| crystal | space group | system | method | remark | result |
|---|---|---|---|---|---|
| CuAl2 | I4/mcm | interstitial Cl, most stable site, Cl next to 4 Al, Cl taken from HCl with release of H2 | PBEsol on rescaled r2SCAN geometries | not checked against measurements | solution energy without ZPE correction 2.10 eV; dissolution energy with r2SCAN zero-point correction 2.10 eV |
| clean MgO(100) surface with an adsorbed Co_2 cluster | - | lowest-energy 3D or upright configuration | r2SCAN+rVV10 | - | shortest intracluster Co–Co distance 2.18 Å; min. distance to a surface oxygen atom 1.86 Å; Q_Bader of the cluster -0.14 e; net Hirshfeld spin moment of the cluster 4.0 μ_B; cluster adhesion energy referenced to the unrelaxed gas-phase cluster in its supported shape (positive means bound) 1.83 eV |
| perovskite CaTiO3 with 1 La for Ca and 1 Al for Ti in 8 formula units | - | one quasi-random cell, stress-free, space group P1, pseudocubic axes a ≤ b ≤ c | r2SCAN+rVV10 | not checked against measurements; includes local shifts around the defects | site-averaged Ti polar displacement δa 0.001 Å; average polar shift of Ti in the b direction 0.004 Å; average c-axis polar displacement of titanium atoms 0.014 Å |
| rearranged configuration of a-Si3N4 with surface NH2 and NH after F-for-NH2 substitution at 2.6 nm⁻² | - | reaction NH2(surface) + HF(g) → F(surface) + NH3(g), lateral cell area of 1.16 nm² | r2SCAN+rVV10 | not checked against measurements; its edge-sharing tetrahedra may be unusually reactive; one patch of a glass that a learned potential made | mean differential reaction energy over the range from zero to this coverage -0.99 eV; mean ΔE_rxn from 1.7 nm⁻² up to this coverage -0.90 eV |
| H_i in amorphous InGaZnO4 generated with a cooling rate of 270 K/ps | - | q = -1, d(H–Ga) = 1.52 Å, d_min(H···O) = 2.22 Å | r2SCAN | a learned potential made the glass; this method's wavenumbers just missed their lab check | highest harmonic vibrational frequency of H 2106 cm^-1; QTAIM charge of H -0.33 e |
| amorphous AlF3 | - | reaction Al(acac)2* + F* + Hacac(g) → Al(acac)3* + HF(g) at a top Al atom (originally bonded to 5 F), 1.39 nm² cell | HSE06-D3(BJ)//r2SCAN+rVV10 | not checked against measurements; a state may be metastable; crowded by its periodic images; one site of one small amorphous model | ligand uptake energy (negative = exothermic) 0.65 eV |
| pristine (110) facet of W | - | ordered monolayer of the alkyne C14H26 (R-C≡CH → RCC* + ½ H2, R = dodecyl), areal density 4.04 nm⁻², 2-molecule supercell | BEEF-vdW on rev-vdW-DF2 geometries | this kind of calculation missed its lab check; such changes were mostly too negative | coating-induced work function change -1.03 eV |
| gas-phase oxidative addition Ir(C2H4)(acac) + H2O → IrH(C2H4)(acac)(OH) | - | acac: acetylacetonate | PBE0-D3(BJ)//ωB97X-D3(BJ) | the same calculation in ωB97M-V missed its lab check on activation energies | enthalpy of activation at 298 K (singlet pathway, from separated reactants) -50.7 kJ/mol |
| adsorbed Cu cluster of 5 atoms on fluorinated alpha-Al2O3 (0001) having 15.3 F/nm² in bridging positions | - | lowest-energy 3D or upright configuration | r2SCAN+rVV10 | - | shortest intracluster Cu–Cu distance 2.28 Å; min. distance to a surface fluorine atom 2.12 Å; Q_Bader of the cluster 0.06 e; net Hirshfeld spin moment of the cluster 1.0 μ_B; cluster adhesion energy referenced to the unrelaxed gas-phase cluster in its supported shape (positive means bound) 0.65 eV |
| Si1 Ti1 | Pnma | (111)-oriented surface, outer planes as cut: Si/Ti/Si/Si at depths of 0.0/0.1/0.8/1.1 Å, axes: 6.5 × 3.6 × 5.0 Å | RPBE//rev-vdW-DF2 | not checked against measurements | E_vac − EF 4.16 eV |
| H-covered Ge(001)-2×1, with one As atom as the first atom's partner in its dimer | - | reaction H* + H* → H2(g) (recombinative desorption) at neighbouring atoms of two dimers in one row (Ge-H and Ge-H), no H on As, 2.56 nm² cell | transition-state theory on HSE06-D3(BJ)//r2SCAN+rVV10 | r2SCAN+rVV10 missed its lab check on barriers | lg(k/s⁻¹) at 300 °C -1.4; lg(k/s⁻¹) at 400 °C 0.8; lg(k/s⁻¹) at 500 °C 2.4 |
| Cl transfer from ScCp2Cl* to Al(C2H5)2* to form ScCp2* and Al(C2H5)2Cl* on Al/Sc-terminated Al3Sc(111) | - | - | harmonic transition-state theory on RPBE//rev-vdW-DF2 | the path may rise further; only an estimate, as no saddle converged | log10 of the forward rate coefficient in s⁻¹ per surface site at 200 °C, for unit coverages of the reactants -1.4; log10 of the forward rate coefficient in s⁻¹ per surface site at 300 °C, for unit coverages of the reactants 0.8; log10 of the forward rate coefficient in s⁻¹ per surface site at 400 °C, for unit coverages of the reactants 2.3; log10 of the backward rate constant in site⁻¹ s⁻¹ at 300 °C and unit coverages 5.4 |
| ZrCu4Ag | F-43m | r2SCAN structure | r2SCAN | - | average Fermi velocity 4.04 ×10⁵ m/s |
| I_Zr in ZrSi2(021) (Si-terminated, site depth 4.3 Å) | - | axes c < a < b, I relaxes off the site | BEEF-vdW on rescaled rev-vdW-DF2 geometries | the same calculation in rev-vdW-DF2 missed its lab check on pure metals | formation energy of substitutional I on the Zr site relative to HI(g) − 1/2 H2(g) and Zr(s) 6.58 eV |
| B1 Cl6 Sc4 | Pbam | geometry optimized at the r²SCAN level, axis convention c < a < b | PBEsol | - | G/A (ballistic) across (111) 0.239 ×10¹⁵ S/m² |
| gas-phase DEA channel Se(NH2) + e⁻ → Se⁻ + NH2 | - | - | r2SCAN-D4//ωB97X-D3(BJ) | not checked against measurements | thermodynamic threshold energy at 0 K 0.68 eV |
| amorphous oxide with a metal composition of In:Ga:Zn = 2:1:1 | - | O atom (bonded to 2 In, 1 Ga and 1 Zn; 3.17 Å from the defect) at an O vacancy (charge 0; the missing O was bonded to 3 In and 1 Ga; nearest metals In at 1.5 Å, In at 1.9 Å, Ga at 2.4 Å, In at 2.8 Å and Zn at 3.2 Å) | LAK on r2SCAN geometries | such values missed their lab check; a learned potential made the glass; includes a lasting rearrangement of the glass | ¹⁷O C_Q 3.46 MHz |
| wurtzite AlN with Sc on 16.7% of the cation sites | - | (0001) film at -1% biaxial strain, one quasi-random Al40Sc8N48 cell | LDA | the same calculation in r2SCAN+rVV10 missed its lab check | basal-plane high-frequency permittivity ε∞,11, 3 ∥ c 4.90; optical dielectric constant along the c-axis 5.15 |
| Si nitride Si-N scission by H2SO4 (SiF3-NHSiH3 cluster, aqueous phase) | - | 3 additional explicit water molecules, 1 M preassociated etchant, associative pathway | PBE0-D3(BJ)/SMD//B3LYP-D4 | this method missed its lab check; no saddle was found, so a constrained structure stands in for it | G_rel of the 3rd TS (Si-N bond-breaking step, T = 25 °C, zero at isolated reactants) 30.6 kJ/mol |
| Si | - | In(Si)-O(i) associate, charge 0, spin 1/2, about Cs symmetry, nucleus: In with 4 Si at 2.51 to 2.65 Å, part of the defect, 2.65 Å from the atom with the most spin | r2SCAN on HSE06 geometries | - | Voronoi spin population of the atom 0.126 electrons |
| unsupported (112) nanosheet comprising 8 cationic layers of t-HfO2 (P42/nmc) | - | orientation referred to a 3.6 Å × 3.6 Å × 5.2 Å cell, in-plane strain εxx = εyy = -1.5%, uncovered faces | r2SCAN+rVV10 | not checked against measurements; it may have no barrier to the lower form; only metastable | ECoN in cation layer 1 from the surface (mean of both sides) 5.3; ECoN in cation layer 2 from the surface (mean of both sides) 6.2; ECoN in cation layer 3 from the surface (mean of both sides) 7.1; ECoN in cation layer 4 from the surface (mean of both sides) 6.3 |
| amorphous gallium zinc oxide with an atomic Ga:Zn ratio of 1:2 | - | Zn atom (bonded to 4 O; 3.71 Å from the defect) at an O vacancy holding one H (charge +1; as H on metal; the missing O was bonded to 2 Ga and 2 Zn; nearest metals Ga at 1.7 Å, Zn at 2.5 Å, Zn at 2.7 Å, Zn at 3.4 Å and Ga at 3.6 Å) | r2SCAN | not checked against measurements; a learned potential made the glass; includes a lasting rearrangement of the glass; without the cell's charged background, about 0.2 eV higher per unit of positive charge; with the core hole its sign may differ | initial-state ΔBE(Zn 1s) vs. the Zn mean in the defect-free film -0.38 eV; initial-state zinc 1s core-electron binding energy minus that of the same atom without the defect -0.08 eV |
| 4H-SiC | P63mc | N on C's site next to interstitial N, 4H polytype, charge +1, spin 1/2, on the quasi-cubic site of C, about Cs symmetry, nucleus: N with 1 C at 1.38 Å and 2 Si at 1.67 to 1.72 Å, part of the defect, 1.38 Å from the atom with the most spin | HSE06 | - | smallest-magnitude principal value of the ¹⁴N hyperfine tensor 6.29 MHz; intermediate-magnitude principal value of the ¹⁴N hyperfine tensor -6.67 MHz; largest-magnitude principal value of the ¹⁴N hyperfine tensor -6.87 MHz; core-polarization contribution to the ¹⁴N isotropic hyperfine coupling constant -3.34 MHz |
| amorphous oxide with a metal composition of In:Ga:Zn = 1:1:4 | - | Zn atom (bonded to 4 O; 3.43 Å from the defect) at an O vacancy (charge 0; the missing O was bonded to 1 In, 1 Ga and 1 Zn; nearest metals In at 1.1 Å, Zn at 1.8 Å, Ga at 2.9 Å, Zn at 3.1 Å and Zn at 3.3 Å) | r2SCAN | such values missed their lab check; a learned potential made the glass | ⁶⁷Zn quadrupolar coupling constant C_Q -12.8 MHz; quadrupolar asymmetry parameter ηQ 0.65 |
| antipolar Pbca-ZrO2 with 3.12% of the host cations replaced by calcium and 1.56% of the oxygen sites left vacant to compensate | - | polar-phase (111) in-plane lattice, ε∥ = -2%, this phase in its lowest-energy epitaxial orientation, single quasirandom Zr31CaO63 supercell | r2SCAN+rVV10 | not checked against measurements | energy relative to the polar o-phase (Pca2_1) film -19.3 meV per formula unit |
| an O vacancy with added 2 H near the interface of HfO2/SiO2 on Si0.75Ge0.25(001) strained to Si | - | 0.1 Å into the amorphous SiO2 from interface 1, the upper (001) face of Si0.75Ge0.25 against SiO2 | HSE06 | one site in one model; not checked against measurements | reaction energy ΔE of passivation by atom exchange with H2 molecules, for a Fermi level in the middle of the Si0.75Ge0.25 band gap (ΔE < 0 if exothermic) -0.11 eV |
| the reaction SiH4* → SiH3* + H* on Si-terminated NiSi2(111) | - | - | harmonic transition-state theory on rev-vdW-DF2 | this method missed its lab check on barriers | decadic logarithm of the forward rate coefficient in s⁻¹ at 200 °C 3.7; decadic logarithm of the forward rate coefficient in s⁻¹ at 300 °C 5.1; decadic logarithm of the forward rate coefficient in s⁻¹ at 400 °C 6.1; log10 of the backward rate constant in site⁻¹ s⁻¹ at 300 °C and unit coverages -0.1; log₁₀ of the surface reaction probability per collision from the gas phase at 300 °C -7.0 |
| gaseous AlH3⁺ | - | doublet, cation of: aluminium trihydride | ωB97X-D3(BJ) | - | zero point energy (ZPE) 0.415 eV |
| decomposition of surface-bound CH3N(CH3)CH2CHN(CH3)CH3 to surface-bound CH3N(CH3)CH2CN(CH3)CH3 and hydrogen adatom on Co(0001) | - | - | harmonic transition-state theory on r2SCAN+rVV10//rev-vdW-DF2 | the same calculation in rev-vdW-DF2 missed its lab check on barriers | decadic logarithm of the forward rate coefficient in s⁻¹ at 200 °C 7.7; decadic logarithm of the forward rate coefficient in s⁻¹ at 300 °C 8.6; decadic logarithm of the forward rate coefficient in s⁻¹ at 400 °C 9.3; log10 of the backward rate constant in site⁻¹ s⁻¹ at 300 °C and unit coverages 7.7 |
| an intermediate of the gas-phase ligand exchange Cu(Me-amd) + Zn(C2H5)2 → Cu(C2H5) + Zn(Me-amd)(C2H5) | - | singlet, with both the old and the new bonds; Me-amd: N,N'-dimethylacetamidinate | r2SCAN-D4//ωB97X-D3(BJ) | not checked against measurements | enthalpy minus the summed enthalpies of the isolated reactants, all at 298 K -218.9 kJ/mol |
| AlMe3 adsorbed on Ge(100)-(2×1), with one H on each dimer atom | - | coverage 0.78 per nm², intact | RPA+rSE@PBEsol//r2SCAN+rVV10 | not checked against measurements; counts from the monomer, though the vapour can be largely dimers | energy of adsorption, negative when adsorption is favorable -0.60 eV |
| zinc blende GeSi | - | B(Ge) defect, modeled as ordered, charge state q = -1, no phonon scattering by electrons or holes | PBEsol (partly with r2SCAN force constants) + T-matrix and Boltzmann transport | the same calculation in r2SCAN missed its lab check on dopants that give free carriers; the real, disordered material conducts heat much less well | critical defect density nc for a 10% loss of lattice thermal conductivity (LTC) at 300 K 1.3e+19 per cm³; critical defect density nc for a 50% loss of lattice thermal conductivity (LTC) at 300 K 1.9e+20 per cm³ |